Relaxed structures from a DFT study of interstitial H near the interface of amorphous Al2O3 on monolayer MoS2

They can include metastable forms and reference structures, such as a clean host or a free molecule. Learned potentials proposed many of the starting structures, and made any amorphous part.

A periodic cell (Al60H9Mo16O94S32, charge +1), relaxed in r2SCAN+rVV10:
211
Lattice="12.6898 0 0 0 10.9897 0 0 0 19.6064" pbc="T T T"
S 3.609 1.678 1.516
S 6.776 1.677 1.517
S 9.944 1.676 1.525
S 2.01 4.416 1.539
S 5.188 4.419 1.516
S 8.359 4.424 1.516
S 11.541 4.423 1.513
S 0.435 7.169 1.495
S 3.616 7.159 1.507
S 6.776 7.168 1.524
S 9.937 7.179 1.517
S 2.036 9.911 1.526
S 5.199 9.914 1.519
S 8.358 9.917 1.521
S 11.501 9.918 1.533
S 0.404 1.686 1.591
Mo 2.025 0.764 3.077
Mo 5.191 0.759 3.075
Mo 8.355 0.758 3.078
Mo 11.52 0.752 3.097
Mo 0.426 3.526 3.109
Mo 3.605 3.505 3.083
Mo 6.775 3.507 3.079
Mo 9.95 3.518 3.075
Mo 5.191 6.245 3.078
Mo 2.022 6.258 3.065
Mo 8.361 6.251 3.077
Mo 11.538 6.262 3.057
Mo 0.418 8.996 3.059
Mo 3.621 8.985 3.07
Mo 6.781 9.001 3.082
Mo 9.939 9.006 3.09
S 3.609 1.668 4.629
S 6.772 1.676 4.639
S 9.939 1.687 4.631
S 2.025 4.443 4.644
S 5.19 4.416 4.641
S 8.363 4.42 4.639
S 11.525 4.459 4.622
S 0.435 7.172 4.619
S 3.606 7.161 4.634
S 6.774 7.166 4.638
S 9.956 7.169 4.63
S 2.012 9.894 4.588
S 5.19 9.917 4.636
S 8.357 9.922 4.648
S 11.538 9.908 4.641
S 0.431 1.675 4.651
H 1.997 10.67 6.566
H 8.321 6.801 6.706
H 9.011 1.863 7.011
H 3.214 2.345 7.297
O 11.372 3.531 7.329
O 2.246 2.659 7.351
O 2.289 10.934 7.454
O 11.672 6.577 7.633
O 8.533 6.857 7.653
O 10.558 9.191 7.652
O 12.349 0.665 7.827
O 9.437 1.625 7.84
O 4.723 2.064 7.773
O 0.767 8.918 7.842
O 6.666 4.578 8.017
Al 10.251 7.564 7.961
Al 11.214 2.032 8.133
O 3.881 4.818 8.092
Al 12.049 4.891 8.098
O 1.1 5.367 8.053
Al 1.339 1.341 8.221
Al 12.024 9.9 8.213
Al 0.82 7.17 8.267
O 2.745 7.597 8.312
Al 5.267 3.625 8.393
O 4.556 9.909 8.436
Al 2.237 4.084 8.454
Al 2.549 9.409 8.459
Al 7.115 6.099 8.61
O 5.637 7.162 8.595
Al 5.165 0.634 8.682
Al 3.977 6.439 8.765
O 6.836 1.082 9.117
O 0.492 2.802 9.213
Al 8.553 1.411 9.39
Al 5.549 8.759 9.38
H 9.832 6.131 9.601
O 2.358 1.131 9.66
O 10.056 7.072 9.744
O 11.571 4.876 9.842
O 10.845 1.953 9.899
O 0.258 7.341 9.972
O 12.018 9.903 10
O 2.645 3.789 10.143
O 9.373 0.046 10.158
O 5.277 3.421 10.193
O 2.177 9.679 10.227
O 7.647 6.196 10.323
O 6.934 9.33 10.254
O 4.87 0.575 10.495
O 3.729 6.177 10.523
Al 1.631 2.422 10.642
O 8.026 2.584 10.631
Al 11.795 3.276 10.645
Al 11.205 0.299 10.796
Al 11.685 6.404 10.822
Al 3.144 0.176 10.95
Al 6.206 1.944 10.852
O 4.677 8.584 10.899
Al 0.61 8.879 10.898
Al 4.005 4.463 11.113
Al 8.265 10.107 11.102
O 0.125 0.954 11.369
Al 8.889 7.167 11.429
Al 3.456 7.565 11.644
O 0.502 3.272 11.826
Al 6.844 5.585 11.785
O 9.254 8.829 11.806
Al 5.65 9.951 11.778
O 7.083 0.162 12.016
O 10.565 3.557 12.006
O 10.27 6.235 12.017
O 2.611 1.685 12.129
Al 8.851 3.126 12.059
O 1.791 7.951 12.126
O 5.324 4.969 12.302
O 12.612 5.718 12.258
O 12.074 8.39 12.283
O 3.931 10.372 12.422
O 10.637 10.843 12.49
O 5.886 2.282 12.624
O 2.889 4.383 12.638
O 7.722 4.319 12.691
O 7.729 6.791 12.765
Al 0.751 1.552 12.894
Al 1.027 4.431 13.107
Al 10.954 4.951 13.085
Al 10.635 9.147 13.091
O 8.833 1.818 13.205
Al 0.522 7.184 13.154
O 6.222 9.011 13.207
O 4.031 7.13 13.321
Al 7.095 1.248 13.629
Al 3.214 2.705 13.622
Al 10.326 1.061 13.707
Al 6.085 3.81 13.707
O 1.414 0.037 13.76
Al 3.152 10.821 13.875
Al 3.415 5.592 14.023
O 12.005 1.562 14.069
O 1.481 2.861 14.132
Al 8.093 5.73 14.143
O 1.587 5.887 14.14
Al 4.921 8.388 14.191
O 12.189 4.361 14.298
O 9.653 4.857 14.304
O 4.34 3.882 14.497
O 9.458 8.638 14.463
O 12.126 7.154 14.649
O 3.743 1.291 14.661
O 6.887 2.618 14.83
O 6.544 5.251 14.821
Al 7.488 9.146 14.777
O 11.707 9.739 14.816
O 6.953 10.908 14.816
O 3.659 9.488 14.931
Al 0.258 10.943 15.072
O 9.784 0.435 15.211
Al 12.596 2.832 15.381
O 6.033 8.245 15.525
Al 0.059 5.648 15.672
O 8.444 6.58 15.745
O 3.662 5.879 15.818
Al 10.103 7.143 15.782
Al 9.918 4.359 16.035
Al 12.551 8.367 15.977
Al 10.026 9.811 16.031
O 0.498 1.284 16.242
O 10.806 2.828 16.21
O 1.14 9.624 16.15
Al 4.421 4.336 16.275
Al 4.087 1.433 16.416
O 11.009 5.694 16.398
O 8.254 9.623 16.44
O 0.677 4.118 16.475
Al 2.872 9.526 16.508
Al 7.031 2.752 16.599
Al 7.087 5.51 16.622
O 0.973 7.001 16.623
Al 7.072 0.023 16.664
Al 9.862 1.404 16.683
O 10.912 8.371 16.748
O 3.354 3.007 16.819
O 8.345 4.138 16.773
O 5.743 1.319 16.89
O 8.174 1.441 17.15
O 5.915 4.085 17.066
Al 2.65 6.621 17.117
O 3.003 0.198 17.197
Al 5.571 8.083 17.217
O 3.637 8.15 17.33
O 10.598 -0.001 17.46
Al 1.971 3.821 17.62
Al 1.357 0.792 17.676
O 6.312 6.648 17.702
O 5.958 9.793 17.71
H 11.357 10.835 18.057
O 2.647 5.282 18.196
H 5.459 10.229 18.41
O 1.518 2.362 18.553
O 0.336 10.799 18.649
H 0.607 10.039 19.164
H 1.001 2.363 19.383

A periodic cell (Al60H9Mo16O94S32, charge +1), relaxed in r2SCAN+rVV10:
211
Lattice="12.6898 0 0 0 10.9897 0 0 0 19.6064" pbc="T T T"
S 3.667 1.672 1.521
S 6.835 1.671 1.525
S 10.003 1.669 1.531
S 2.071 4.418 1.532
S 5.251 4.416 1.519
S 8.418 4.419 1.519
S 11.597 4.421 1.515
S 0.492 7.172 1.505
S 3.676 7.16 1.513
S 6.835 7.165 1.527
S 9.995 7.176 1.521
S 2.092 9.908 1.535
S 5.256 9.912 1.527
S 8.417 9.912 1.529
S 11.559 9.911 1.544
S 0.46 1.676 1.599
Mo 11.577 0.745 3.104
Mo 2.084 0.76 3.085
Mo 5.249 0.756 3.083
Mo 8.415 0.753 3.085
Mo 0.485 3.524 3.105
Mo 3.666 3.502 3.082
Mo 6.836 3.503 3.083
Mo 10.009 3.514 3.078
Mo 5.251 6.242 3.083
Mo 8.42 6.247 3.08
Mo 2.081 6.258 3.07
Mo 11.594 6.259 3.062
Mo 0.476 8.994 3.073
Mo 3.678 8.984 3.079
Mo 6.838 8.997 3.089
Mo 9.996 8.998 3.099
S 3.666 1.67 4.635
S 6.831 1.673 4.646
S 10.002 1.685 4.635
S 2.084 4.439 4.641
S 5.249 4.412 4.643
S 8.423 4.418 4.644
S 11.587 4.455 4.622
S 0.491 7.167 4.628
S 3.666 7.158 4.639
S 6.835 7.16 4.644
S 10.01 7.161 4.637
S 2.074 9.893 4.603
S 5.249 9.913 4.644
S 0.488 1.675 4.653
S 8.414 9.916 4.656
S 11.592 9.902 4.654
H 1.962 10.752 6.589
H 8.403 6.971 6.803
H 8.806 1.533 6.938
H 3.169 2.337 7.328
O 11.326 3.535 7.327
O 2.208 2.682 7.379
O 2.221 0 7.493
O 11.664 6.56 7.736
O 10.562 9.156 7.728
O 12.274 0.69 7.817
O 9.313 1.536 7.753
O 4.707 2.116 7.779
O 8.564 6.912 7.757
O 0.75 8.928 7.862
Al 11.053 2.001 8.023
O 6.706 4.608 7.994
O 3.941 4.889 8.02
Al 12.055 4.859 8.107
O 1.092 5.36 8.063
Al 10.261 7.556 8.241
Al 12.009 9.914 8.235
Al 1.238 1.397 8.263
Al 0.778 7.173 8.283
O 2.74 7.62 8.3
Al 5.312 3.666 8.382
Al 2.334 4.168 8.363
Al 2.52 9.433 8.444
O 4.547 9.958 8.403
Al 7.145 6.122 8.624
O 5.656 7.202 8.573
Al 5.175 0.677 8.668
Al 4.004 6.494 8.747
O 6.84 1.118 9.123
O 0.418 2.815 9.289
Al 5.532 8.798 9.346
Al 8.585 1.433 9.418
O 2.236 1.164 9.706
O 10.615 1.962 9.763
H 10.48 4.828 9.861
O 11.45 4.8 9.898
O 10.134 7.212 9.956
O 0.281 7.325 9.996
O 12.06 9.963 10.043
O 2.718 3.867 10.051
O 5.316 3.493 10.191
O 2.165 9.703 10.217
O 9.304 10.981 10.196
O 7.606 6.187 10.341
O 6.882 9.361 10.261
O 4.816 0.664 10.455
O 3.741 6.211 10.504
Al 1.718 2.585 10.622
O 8.01 2.576 10.669
Al 11.811 2.937 10.729
Al 11.029 0.216 10.811
O 4.63 8.626 10.849
Al 3.122 0.216 10.926
Al 6.194 1.967 10.857
Al 0.623 8.867 10.881
Al 11.582 6.634 10.954
Al 4.044 4.509 11.106
Al 8.196 10.075 11.16
O 12.384 1.226 11.414
Al 8.914 7.127 11.368
Al 3.43 7.606 11.613
O 0.563 3.326 11.819
Al 6.829 5.594 11.815
Al 5.612 9.938 11.774
O 9.149 8.805 11.9
O 7.015 0.172 12.023
O 10.564 3.476 12.016
O 2.54 1.69 12.1
Al 8.829 3.107 12.106
O 10.218 6.187 12.14
O 1.766 8.009 12.14
O 11.985 8.279 12.218
O 12.596 5.721 12.258
O 5.295 5.003 12.357
O 3.905 10.4 12.382
O 10.584 10.759 12.537
O 5.833 2.295 12.633
O 2.909 4.343 12.594
O 7.688 4.297 12.699
O 7.73 6.776 12.777
Al 0.692 1.615 12.865
Al 1.043 4.457 13.113
Al 10.95 4.887 13.093
Al 10.565 9.063 13.103
O 8.801 1.77 13.215
Al 0.547 7.151 13.16
O 6.194 9.004 13.194
O 4.024 7.155 13.251
Al 7.05 1.233 13.633
Al 3.202 2.703 13.628
O 1.345 0.033 13.661
Al 10.301 1.023 13.717
Al 6.046 3.802 13.754
Al 3.094 10.792 13.83
Al 3.507 5.572 13.953
O 11.975 1.557 14.091
O 1.463 2.861 14.134
Al 8.106 5.687 14.127
O 1.654 5.88 14.101
Al 4.911 8.358 14.183
O 12.2 4.366 14.316
O 9.628 4.737 14.311
O 4.292 3.881 14.542
O 9.459 8.576 14.52
O 3.709 1.249 14.617
O 12.2 7.16 14.658
O 6.853 2.587 14.84
O 6.552 5.23 14.818
Al 7.48 9.122 14.775
O 11.691 9.723 14.83
O 6.956 10.881 14.817
O 3.633 9.467 14.887
Al 0.235 10.946 15.033
O 9.778 0.426 15.24
Al 12.569 2.824 15.395
O 6.03 8.234 15.516
Al 0.024 5.643 15.695
O 3.775 5.999 15.701
O 8.434 6.514 15.762
Al 10.043 7.157 15.845
Al 12.556 8.364 15.978
Al 9.871 4.345 16.054
O 1.151 9.615 16.103
Al 10.035 9.808 16.054
O 0.506 1.267 16.229
O 10.794 2.827 16.25
Al 4.089 1.395 16.362
Al 4.279 4.404 16.421
O 10.976 5.697 16.383
O 8.257 9.597 16.448
O 0.64 4.114 16.509
Al 2.876 9.516 16.478
Al 6.98 2.73 16.61
Al 7.038 5.469 16.61
Al 7.073 -0.001 16.666
Al 9.843 1.401 16.707
O 0.989 6.966 16.657
O 3.3 2.91 16.764
O 8.301 4.102 16.803
O 10.925 8.363 16.776
O 5.728 1.279 16.883
Al 2.706 6.631 16.987
O 5.847 4.063 17.052
O 3.015 0.166 17.178
O 8.151 1.423 17.163
Al 5.575 8.068 17.208
O 3.641 8.156 17.318
O 10.587 10.986 17.488
Al 1.964 3.738 17.573
Al 1.373 0.759 17.654
O 6.29 6.623 17.698
O 5.968 9.769 17.717
O 2.934 5.144 17.884
H 11.352 10.829 18.075
H 5.431 10.221 18.378
O 1.513 2.328 18.557
O 0.36 10.76 18.628
H 0.642 10.024 19.171
H 0.98 2.318 19.377

A periodic cell (Al60H9Mo16O94S32, charge +1), relaxed in r2SCAN+rVV10:
211
Lattice="12.6898 0 0 0 10.9897 0 0 0 19.6064" pbc="T T T"
S 3.676 1.668 1.523
S 6.844 1.668 1.526
S 10.012 1.666 1.532
S 2.079 4.414 1.534
S 5.261 4.413 1.521
S 8.428 4.416 1.521
S 11.606 4.418 1.517
S 0.501 7.168 1.506
S 3.685 7.156 1.515
S 6.844 7.162 1.529
S 10.004 7.173 1.523
S 2.101 9.905 1.535
S 5.265 9.908 1.529
S 8.427 9.909 1.531
S 11.568 9.907 1.546
S 0.469 1.673 1.601
Mo 11.586 0.741 3.106
Mo 2.094 0.756 3.086
Mo 5.258 0.752 3.085
Mo 8.424 0.75 3.087
Mo 0.494 3.52 3.108
Mo 3.675 3.499 3.083
Mo 6.845 3.5 3.085
Mo 10.018 3.511 3.081
Mo 5.26 6.239 3.084
Mo 8.429 6.243 3.082
Mo 2.09 6.255 3.071
Mo 11.603 6.256 3.064
Mo 0.486 8.991 3.074
Mo 3.687 8.981 3.08
Mo 6.848 8.994 3.09
Mo 10.006 8.995 3.101
S 3.675 1.666 4.637
S 6.84 1.67 4.647
S 10.011 1.681 4.637
S 2.094 4.436 4.642
S 5.258 4.409 4.645
S 8.432 4.414 4.645
S 11.596 4.452 4.625
S 0.5 7.163 4.63
S 3.675 7.154 4.64
S 6.844 7.157 4.645
S 10.019 7.157 4.639
S 2.083 9.889 4.605
S 5.258 9.91 4.645
S 0.497 1.671 4.655
S 8.423 9.912 4.658
S 11.602 9.899 4.656
H 1.96 10.749 6.591
H 8.4 6.965 6.804
H 8.801 1.531 6.94
H 3.165 2.334 7.329
O 11.322 3.532 7.329
O 2.204 2.679 7.381
O 2.217 10.986 7.495
O 11.661 6.557 7.737
O 10.558 9.153 7.73
O 12.271 0.687 7.819
O 9.308 1.532 7.755
O 4.704 2.113 7.782
O 8.561 6.908 7.758
O 0.746 8.925 7.864
Al 11.048 1.998 8.024
O 6.703 4.605 7.996
O 3.938 4.885 8.022
Al 12.052 4.856 8.108
O 1.089 5.356 8.065
Al 10.257 7.552 8.242
Al 12.005 9.911 8.236
Al 1.234 1.394 8.265
Al 0.775 7.169 8.285
O 2.737 7.616 8.302
Al 5.309 3.663 8.384
Al 2.331 4.164 8.365
Al 2.517 9.429 8.446
O 4.543 9.954 8.406
Al 7.142 6.119 8.626
O 5.652 7.198 8.574
Al 5.172 0.674 8.67
Al 4.001 6.49 8.749
O 6.837 1.114 9.126
O 0.414 2.811 9.291
Al 5.528 8.795 9.348
Al 8.581 1.429 9.42
O 2.232 1.16 9.708
O 10.611 1.958 9.765
H 10.476 4.825 9.862
O 11.446 4.797 9.899
O 10.131 7.209 9.957
O 0.278 7.321 9.997
O 12.056 9.96 10.045
O 2.714 3.864 10.052
O 5.313 3.49 10.193
O 2.162 9.7 10.219
O 9.301 10.978 10.199
O 7.602 6.183 10.343
O 6.878 9.357 10.263
O 4.813 0.66 10.457
O 3.737 6.208 10.506
Al 1.714 2.582 10.624
O 8.007 2.573 10.671
Al 11.807 2.934 10.73
Al 11.025 0.213 10.813
Al 3.119 0.212 10.928
Al 6.19 1.964 10.859
O 4.627 8.622 10.851
Al 0.62 8.864 10.882
Al 11.579 6.631 10.955
Al 4.04 4.505 11.108
Al 8.192 10.071 11.162
O 12.379 1.223 11.416
Al 8.91 7.123 11.369
Al 3.427 7.602 11.615
O 0.559 3.322 11.821
Al 6.825 5.59 11.817
Al 5.608 9.934 11.777
O 9.145 8.801 11.901
O 7.011 0.168 12.026
O 10.56 3.473 12.018
O 2.536 1.686 12.102
Al 8.825 3.103 12.108
O 10.215 6.184 12.142
O 1.763 8.006 12.141
O 11.982 8.275 12.219
O 12.593 5.717 12.259
O 5.291 5 12.36
O 3.901 10.396 12.384
O 10.581 10.754 12.54
O 5.829 2.291 12.635
O 2.906 4.338 12.595
O 7.684 4.294 12.7
O 7.727 6.772 12.778
Al 0.689 1.611 12.867
Al 1.04 4.453 13.114
Al 10.946 4.884 13.095
Al 10.56 9.057 13.102
O 8.798 1.766 13.217
Al 0.544 7.147 13.161
O 6.191 9 13.198
O 4.02 7.151 13.253
Al 7.046 1.23 13.635
Al 3.198 2.7 13.63
O 1.341 0.029 13.666
Al 10.298 1.019 13.719
Al 6.042 3.799 13.755
Al 3.09 10.788 13.833
Al 3.504 5.568 13.955
O 11.971 1.554 14.094
O 1.46 2.857 14.135
Al 8.103 5.684 14.129
O 1.651 5.876 14.102
Al 4.907 8.354 14.186
O 12.196 4.363 14.317
O 9.624 4.733 14.313
O 4.288 3.878 14.544
O 9.458 8.572 14.523
O 3.706 1.245 14.62
O 12.199 7.158 14.659
O 6.849 2.584 14.842
O 6.548 5.227 14.819
Al 7.476 9.119 14.778
O 11.69 9.72 14.837
O 6.953 10.878 14.82
O 3.626 9.462 14.89
Al 0.231 10.946 15.037
O 9.776 0.423 15.243
Al 12.566 2.822 15.397
O 6.026 8.232 15.52
Al 0.021 5.641 15.695
O 3.772 5.997 15.703
O 8.429 6.512 15.764
Al 10.038 7.156 15.849
Al 12.552 8.362 15.979
Al 9.868 4.343 16.055
O 1.146 9.616 16.117
Al 10.033 9.806 16.057
O 0.504 1.267 16.231
O 10.79 2.826 16.253
Al 4.086 1.392 16.365
Al 4.274 4.401 16.424
O 10.973 5.696 16.383
O 8.255 9.595 16.449
O 0.637 4.113 16.51
Al 2.874 9.513 16.482
Al 6.977 2.727 16.612
Al 7.034 5.466 16.611
Al 9.839 1.399 16.71
O 0.986 6.964 16.659
Al 7.07 10.986 16.669
O 3.297 2.907 16.767
O 8.297 4.099 16.805
O 10.923 8.36 16.779
O 5.725 1.276 16.885
Al 2.703 6.628 16.989
O 5.843 4.06 17.053
O 3.012 0.163 17.181
O 8.147 1.421 17.165
Al 5.572 8.065 17.212
O 3.638 8.153 17.322
O 10.582 10.985 17.492
Al 1.96 3.734 17.575
Al 1.369 0.754 17.656
O 6.287 6.62 17.7
O 5.966 9.767 17.719
O 2.93 5.14 17.885
H 11.351 10.836 18.076
H 5.433 10.216 18.385
O 1.506 2.324 18.557
O 0.355 10.771 18.648
H 0.61 9.974 19.113
H 0.981 2.312 19.383

A periodic cell (Al60H9Mo16O94S32, net moment 1 μB), relaxed in r2SCAN+rVV10:
211
Lattice="12.6898 0 0 0 10.9897 0 0 0 19.6064" pbc="T T T"
S 3.689 1.702 1.529
S 6.857 1.703 1.537
S 10.021 1.702 1.544
S 2.091 4.447 1.538
S 5.273 4.446 1.531
S 8.44 4.451 1.533
S 11.615 4.454 1.527
S 0.51 7.202 1.516
S 3.698 7.186 1.522
S 6.857 7.195 1.541
S 10.014 7.206 1.536
S 2.109 9.938 1.547
S 5.282 9.941 1.533
S 8.438 9.943 1.543
S 0.479 1.705 1.615
S 11.575 9.939 1.56
Mo 2.11 0.791 3.093
Mo 5.268 0.784 3.088
Mo 8.435 0.785 3.095
Mo 11.587 0.771 3.114
Mo 3.684 3.532 3.086
Mo 6.856 3.536 3.092
Mo 10.027 3.546 3.089
Mo 0.505 3.559 3.111
Mo 2.098 6.286 3.075
Mo 5.273 6.27 3.09
Mo 8.438 6.275 3.09
Mo 11.614 6.291 3.073
Mo 0.49 9.02 3.083
Mo 3.704 9.011 3.081
Mo 6.858 9.026 3.097
Mo 10.013 9.027 3.11
S 3.69 1.701 4.636
S 6.85 1.704 4.65
S 10.021 1.717 4.643
S 5.268 4.441 4.646
S 8.442 4.448 4.65
S 2.106 4.469 4.642
S 11.61 4.487 4.626
S 0.514 7.194 4.635
S 3.686 7.187 4.64
S 10.028 7.191 4.646
S 2.098 9.921 4.604
S 5.27 9.943 4.645
S 0.508 1.704 4.652
S 6.855 7.191 4.651
S 8.432 9.947 4.662
S 11.611 9.931 4.661
H 2.016 10.764 6.571
H 8.395 6.964 6.793
H 8.803 1.497 6.923
H 3.153 2.329 7.311
O 11.303 3.528 7.345
O 2.197 2.674 7.383
O 2.218 10.982 7.497
O 9.296 1.514 7.748
O 11.659 6.558 7.74
O 8.555 6.904 7.749
O 10.546 9.155 7.748
O 12.265 0.681 7.825
O 4.699 2.106 7.791
O 0.741 8.921 7.873
Al 11.033 1.985 8.008
O 6.703 4.594 8.011
O 3.936 4.879 8.023
Al 12.046 4.855 8.094
O 1.083 5.351 8.067
Al 10.249 7.548 8.233
Al 12.001 9.907 8.23
Al 1.23 1.386 8.257
Al 0.768 7.164 8.277
O 2.732 7.61 8.304
Al 5.304 3.656 8.379
Al 2.328 4.16 8.357
Al 2.508 9.423 8.437
O 4.541 9.946 8.406
Al 7.141 6.116 8.616
O 5.649 7.192 8.574
Al 5.166 0.664 8.664
Al 3.998 6.486 8.742
O 6.83 1.103 9.13
O 0.415 2.805 9.293
Al 5.526 8.788 9.344
Al 8.575 1.419 9.411
O 2.224 1.151 9.707
O 10.606 1.949 9.757
H 10.476 4.815 9.85
O 11.446 4.795 9.896
O 2.711 3.861 10.048
O 10.126 7.198 9.951
O 0.276 7.311 9.996
O 12.054 9.954 10.045
O 5.307 3.482 10.193
O 2.16 9.69 10.217
O 9.295 10.971 10.196
O 7.6 6.181 10.337
O 6.876 9.349 10.261
O 4.809 0.648 10.456
O 3.736 6.203 10.502
Al 1.713 2.577 10.617
O 8.004 2.565 10.664
Al 11.807 2.925 10.716
Al 11.021 0.208 10.804
O 4.626 8.615 10.85
Al 3.114 0.204 10.923
Al 6.186 1.957 10.851
Al 11.575 6.614 10.943
Al 0.615 8.855 10.877
Al 4.037 4.5 11.101
Al 8.19 10.063 11.159
O 12.373 1.218 11.412
Al 8.91 7.116 11.363
Al 3.423 7.597 11.61
O 0.556 3.315 11.818
Al 6.824 5.583 11.809
Al 5.604 9.929 11.771
O 9.145 8.793 11.896
O 7.01 0.158 12.025
O 10.559 3.466 12.009
O 2.537 1.684 12.097
Al 8.824 3.096 12.098
O 10.213 6.175 12.136
O 1.759 7.997 12.139
O 11.98 8.27 12.22
O 12.588 5.709 12.257
O 5.289 4.994 12.354
O 3.896 10.389 12.381
O 10.575 10.75 12.533
O 5.829 2.283 12.628
O 2.903 4.335 12.59
O 7.684 4.286 12.69
O 7.726 6.764 12.772
Al 0.684 1.608 12.86
Al 1.037 4.446 13.111
Al 10.945 4.874 13.089
Al 10.561 9.055 13.103
O 8.797 1.761 13.211
Al 0.537 7.141 13.158
O 4.018 7.147 13.249
O 6.188 8.993 13.192
O 1.338 0.025 13.649
Al 7.045 1.223 13.63
Al 3.195 2.694 13.626
Al 10.296 1.013 13.715
Al 6.037 3.792 13.75
Al 3.087 10.782 13.83
Al 3.501 5.562 13.951
O 11.968 1.55 14.086
O 1.457 2.85 14.131
Al 8.102 5.674 14.12
O 1.647 5.87 14.097
Al 4.905 8.35 14.183
O 12.194 4.353 14.314
O 9.623 4.721 14.306
O 4.283 3.872 14.538
O 9.449 8.564 14.514
O 3.703 1.24 14.614
O 12.19 7.144 14.657
O 6.848 2.578 14.834
O 6.546 5.22 14.808
Al 7.475 9.113 14.775
O 11.677 9.712 14.821
O 6.949 10.871 14.815
O 3.634 9.463 14.888
Al 0.235 10.923 15.025
O 9.769 0.417 15.236
Al 12.565 2.806 15.395
O 6.024 8.231 15.517
Al 0.016 5.626 15.696
O 3.769 5.993 15.694
O 8.428 6.5 15.754
Al 10.037 7.144 15.841
Al 12.551 8.345 15.981
Al 10.03 9.798 16.05
Al 9.863 4.33 16.05
O 1.155 9.583 16.05
O 0.5 1.244 16.222
O 10.786 2.813 16.247
Al 4.077 1.382 16.363
Al 4.258 4.397 16.432
O 10.967 5.682 16.379
O 8.252 9.588 16.442
O 0.634 4.097 16.509
Al 2.867 9.507 16.479
Al 6.97 2.715 16.606
Al 7.027 5.453 16.601
Al 9.836 1.386 16.71
O 0.98 6.945 16.656
Al 7.062 10.976 16.668
O 3.286 2.896 16.761
O 8.29 4.088 16.792
O 10.918 8.35 16.767
O 5.72 1.268 16.872
O 5.835 4.049 17.038
Al 2.699 6.622 16.985
O 2.997 0.158 17.165
O 8.142 1.41 17.157
Al 5.564 8.056 17.21
O 3.633 8.143 17.309
O 10.586 10.969 17.477
Al 1.953 3.721 17.586
Al 1.359 0.752 17.662
O 6.274 6.605 17.681
O 5.96 9.754 17.717
O 2.937 5.126 17.865
H 11.342 10.799 18.073
H 5.512 10.161 18.469
O 0.363 10.664 18.546
O 1.493 2.312 18.561
H 0.619 10.193 19.342
H 1.014 2.292 19.421
